Simulation summary

We ran PBE on orthorhombic Ti₂HfCN₂ (Immm) and found that its cell parameter a is 3.096 Å, its unit cell dimension b is 4.434 Å, its lattice parameter c is 9.263 Å, its mass per unit volume is 8.208 g/cc, its average nearest-neighbour interatomic distance is 2.179 Å and its minimum first-shell distance around Ti is 2.164 Å.
We ran PBEsol on Hf2TiVO8 (C2/m) (-0.8% biaxial strain in the (001) plane) and found that its cell parameter a is 9.259 Å, its unit cell dimension b is 6.122 Å, its lattice parameter c is 4.713 Å, its mass per unit volume is 7.259 g/cc, its average nearest-neighbour interatomic distance is 1.957 Å and its minimum first-shell distance around O is 1.908 Å.
We ran PBE on hexagonal Y₅CoSn₃ (P6₃/mcm) and found that its cell parameter a is 9.093 Å and its lattice parameter c is 6.589 Å.
We ran PBE on orthorhombic HfMoCo₂Si₂ (Pmc2₁) (-1.5% biaxial strain in the (001) plane) and found that its cell parameter a is 3.632 Å, its unit cell dimension b is 6.942 Å, its lattice parameter c is 6.295 Å, its mass per unit volume is 9.383 g/cc, its average nearest-neighbour interatomic distance is 2.380 Å and its minimum first-shell distance around Si is 2.226 Å.